GaPdY$_2$ (space group Fm$\bar{3}$m, cubic) | optB88-vdW | D(E) averaged from about 0.2 eV below to about 0.2 eV above E$_F$ 0.695 states/eV per atom | Fermi velocity averaged over the Fermi surface 4.238 10⁵ m/s
Mg4ZnGa (space group P4/mmm), (110) surface, 11.5 Å film | rMS-RPBEl (remark: doubtful) | D(E) averaged from about 0.2 eV below to about 0.2 eV above E$_F$ 0.464 states/eV per atom
Ti4SiC2As (space group P-6m2), (11-20) surface, 7.7 Å film | LDA | D(E) averaged from about 0.2 eV below to about 0.2 eV above E$_F$ 0.479 states/eV per atom
GaPtSi (space group P4/nmm, tetragonal), (100) surface plane, slab thickness = 10.3 Å | r²SCAN+rVV10 (remark: doubtful) | D(E) averaged from about 0.2 eV below to about 0.2 eV above E$_F$ 0.394 states/eV per atom